Calculated properties

crystal	space group	system	method	remark	highest zone-center phonon [cm⁻¹]
CdSiN<sub>2</sub>	I-42d	at 20 GPa	r²SCAN+D3(BJ)-ATM	without LO-TO splitting	1017
Hf<sub>2</sub>Ta<sub>2</sub>CN<sub>3</sub>	P3m1	-	DFT (PBEsol)	without LO-TO splitting	716
ordered InAs<sub>0.75</sub>P<sub>0.25</sub>	Cm	-	PET-MAD-S 1.6 (machine-learned potential)	without LO-TO splitting	297
L12 VRh<sub>3</sub>	-	+0.75% uniaxial strain along [111]	MACE-MPA-0 (machine-learned potential)	without LO-TO splitting	203
CaPt2SiGe	I4mm	-	DFT (PBEsol)	without LO-TO splitting	365
δ1-molybdenum mononitride	-	-	DFT (PBEsol)	without LO-TO splitting	508
TaCo2B2	I4/mmm	-	SevenNet-l3i5 (machine-learned potential)	without LO-TO splitting	813
Hg4ZnS4Se	R3m	-	r2SCAN meta-GGA	without LO-TO splitting	312